Formula, Symmetry, System, Functional, Result, expt.
beta-lead monoxide, -, "[010] axis strained by +2%, remaining dimensions unchanged", rev-vdW-DF2, strong-absorption onset (α = 10 μm⁻¹) 2.581 eV; reflectivity R(λ = 589 nm) 26.85 %; 589 nm refractive index 3.151; k at 589 nm 0.012; 193 nm refractive index 1.694; k at 193 nm 1.662, "unstrained PbO (massicot, Pbcm): refractive index 2.51 (at 589 nm)"
BaAg2SnSe3Te, P1, -3% biaxial strain in the (001) plane, DFT (PBEsol), strong-absorption onset (α = 10 μm⁻¹) 1.535 eV; reflectivity R(λ = 589 nm) 39.17 %; 589 nm refractive index 3.928; k at 589 nm 1.242; 193 nm refractive index 1.466; k at 193 nm 2.013, -
tetragonal tungsten(VI) oxide, P4/ncc, uniaxial strain ε = +1.5% along [001], TPSSh, strong-absorption onset (α = 10 μm⁻¹) 2.674 eV; 589 nm refractive index 2.812; k at 589 nm 0.043; 193 nm refractive index 1.419; k at 193 nm 1.685, "unstrained WO3 (P21/c): refractive index 2.5 (single crystal, 298 K, mean of principal indices, modified Chaulnes method)"
orthorhombic B6NP5, Pmm2, +1.5% (001) biaxial strain, TASK, strong-absorption onset (α = 10 μm⁻¹) 3.838 eV; reflectivity R(λ = 589 nm) 25.35 %; 589 nm refractive index 3.028; k at 589 nm 0.034; 193 nm refractive index 4.391; k at 193 nm 2.019, -
tetragonal BeMnS2, I-42d, -, HSE06 hybrid DFT, strong-absorption onset (α = 10 μm⁻¹) 4.320 eV; reflectivity R(λ = 589 nm) 16.02 %; 589 nm refractive index 2.335; k at 589 nm 0.000; 193 nm refractive index 2.814; k at 193 nm 0.698, -
CdTiO3, Pnma, +1.6% uniaxial strain along [001], HSE06 hybrid DFT, strong-absorption onset (α = 10 μm⁻¹) 4.006 eV; reflectivity R(λ = 589 nm) 17.61 %; 589 nm refractive index 2.446; k at 589 nm 0.000; 193 nm refractive index 1.841; k at 193 nm 1.122, -
rhombohedral ordered Cs0.5Li0.5O4Br0.5Cl0.5, R3m, -, evGW0@r2SCAN, strong-absorption onset (α = 10 μm⁻¹) 9.249 eV; reflectivity R(λ = 589 nm) 4.490 %; 589 nm refractive index 1.538; k at 589 nm 0.000; 193 nm refractive index 1.628; k at 193 nm 0.000, -
Li2BaSiO4, I-42m, +1% biaxial strain in the (100) plane, DFT (PBEsol), strong-absorption onset (α = 10 μm⁻¹) 5.926 eV; reflectivity R(λ = 589 nm) 9.027 %; 589 nm refractive index 1.859; k at 589 nm 0.000; 193 nm refractive index 2.433; k at 193 nm 0.273, -
orthorhombic ordered CsMg0.5Zn0.5AgS2, C222, -, MGGAC, strong-absorption onset (α = 10 μm⁻¹) 3.933 eV; reflectivity R(λ = 589 nm) 13.48 %; 589 nm refractive index 2.161; k at 589 nm 0.000; 193 nm refractive index 1.774; k at 193 nm 1.286, -
Mg2Sn2STe3, P4mm, -, v2-sregTM, strong-absorption onset (α = 10 μm⁻¹) 1.058 eV; reflectivity R(λ = 589 nm) 40.30 %; 589 nm refractive index 3.763; 193 nm refractive index 1.297; k at 193 nm 2.161, -
rhombohedral TiSn3S6Se2, R-3m, -, HSE06 hybrid DFT, strong-absorption onset (α = 10 μm⁻¹) 1.737 eV; reflectivity R(λ = 589 nm) 30.28 %; 589 nm refractive index 3.253; k at 589 nm 0.757; 193 nm refractive index 2.361; k at 193 nm 2.168, -
trigonal InSbSSe2, P3m1, "[11-20] axis strained by +1%, remaining dimensions unchanged", OFR2, strong-absorption onset (α = 10 μm⁻¹) 1.626 eV; reflectivity R(λ = 589 nm) 45.51 %; 589 nm refractive index 3.946; k at 589 nm 2.123; 193 nm refractive index 1.287; k at 193 nm 1.593, -
Rb2Ag2ZrSe4, C222, at 2 GPa, HSE06 hybrid DFT, strong-absorption onset (α = 10 μm⁻¹) 3.477 eV; reflectivity R(λ = 589 nm) 17.02 %; 589 nm refractive index 2.404; k at 589 nm 0.000; 193 nm refractive index 1.872; k at 193 nm 1.162, -
tetragonal CuPN2, I-42d, "[001] axis strained by -2.4%, remaining dimensions unchanged", HSE06 hybrid DFT, strong-absorption onset (α = 10 μm⁻¹) 4.889 eV; reflectivity R(λ = 589 nm) 14.68 %; 589 nm refractive index 2.242; k at 589 nm 0.000; 193 nm refractive index 2.554; k at 193 nm 0.726, -
stibnite Sb2S3, Pnma, -, rev-vdW-DF2, strong-absorption onset (α = 10 μm⁻¹) 1.569 eV; reflectivity R(λ = 589 nm) 49.40 %; 589 nm refractive index 5.285; k at 589 nm 1.509; k at 193 nm 1.827, "refractive index 4.49 (stibnite, single crystal, at 589 nm, smaller of two measured principal indices)"
TeSe3O8, Pm, "+2% uniaxial strain along [010], other dimensions held", HSE06+D3(BJ), strong-absorption onset (α = 10 μm⁻¹) 5.144 eV; reflectivity R(λ = 589 nm) 12.26 %; 589 nm refractive index 2.078; k at 589 nm 0.000; 193 nm refractive index 2.458; k at 193 nm 1.274, -
monoclinic MgCu2SiTe3S, Pc, -, mBJ, strong-absorption onset (α = 10 μm⁻¹) 2.203 eV; reflectivity R(λ = 589 nm) 29.01 %; 589 nm refractive index 3.289; k at 589 nm 0.367; 193 nm refractive index 2.053; k at 193 nm 1.890, -
monoclinic ScKS2O8, C2/m, same cell size and shape as ScAgS2O8, HSE06 hybrid DFT, strong-absorption onset (α = 10 μm⁻¹) 6.755 eV; reflectivity R(λ = 589 nm) 5.415 %; 589 nm refractive index 1.607; k at 589 nm 0.000; 193 nm refractive index 1.931; k at 193 nm 0.011, "unstrained ScKS2O8 (phase not stated): refractive index 1.528 (single crystal, at 589 nm, in the basal plane, crystals regarded as uniaxial positive)"
monoclinic ordered Ga0.4Al0.6P, Cm, uniaxial strain ε = -0.75% along [100], HSE06 hybrid DFT, strong-absorption onset (α = 10 μm⁻¹) 3.862 eV; reflectivity R(λ = 589 nm) 24.95 %; 589 nm refractive index 2.996; k at 589 nm 0.000; 193 nm refractive index 2.270; k at 193 nm 3.078, -
cubic CaGeTe2, Fd-3m, -, DD-PBE0, strong-absorption onset (α = 10 μm⁻¹) 2.148 eV; reflectivity R(λ = 589 nm) 44.36 %; 589 nm refractive index 4.968; k at 589 nm 0.310; 193 nm refractive index 0.622; k at 193 nm 1.671, -
GeCl3, R-3, at 2 GPa, rev-vdW-DF2, strong-absorption onset (α = 10 μm⁻¹) 3.354 eV; reflectivity R(λ = 589 nm) 12.87 %; 589 nm refractive index 2.119; k at 589 nm 0.000; 193 nm refractive index 2.409; k at 193 nm 0.832, -
orthorhombic SbInO3, Pnma, -, MS-PBEl, strong-absorption onset (α = 10 μm⁻¹) 2.724 eV; reflectivity R(λ = 589 nm) 20.81 %; 589 nm refractive index 2.677; k at 589 nm 0.008; 193 nm refractive index 2.243; k at 193 nm 1.562, -
Cs2LaYO4, P2/m, -, revTPSS, strong-absorption onset (α = 10 μm⁻¹) 4.607 eV; reflectivity R(λ = 589 nm) 12.94 %; 589 nm refractive index 2.124; k at 589 nm 0.000; 193 nm refractive index 2.332; k at 193 nm 0.964, -
monoclinic Cu2SiSe3, Cc, -, r2SCAN meta-GGA, strong-absorption onset (α = 10 μm⁻¹) 1.532 eV; reflectivity R(λ = 589 nm) 30.94 %; 589 nm refractive index 3.302; k at 589 nm 0.785; 193 nm refractive index 2.457; k at 193 nm 1.766, -